Crystal; Space group; Theory; Result
fenaksite (KNaFeSi4O10); -; r2SCAN+U; "mean Bader charge (K) 0.89 e; mean Bader charge (Na) 0.90 e; mean Bader charge (Fe) 1.49 e; mean Bader charge (Si) 3.33 e; mean Bader charge (O) -1.66 e"
Ti8PtCu3; P4/mmm; DFT-r2SCAN; "mean Bader charge (Pt) -1.49 e; mean Bader charge (Cu) -1.20 e"
Mn3OF5; Cm; r2SCAN+U; "mean Bader charge (Mn) 1.75 e; mean Bader charge (O) -1.18 e; mean Bader charge (F) -0.81 e"
BaCaAg2Au2; P-3m1; DFT-r2SCAN; "mean Bader charge (Ba) 1.34 e; mean Bader charge (Ca) 1.42 e; mean Bader charge (Ag) -0.39 e; mean Bader charge (Au) -0.99 e"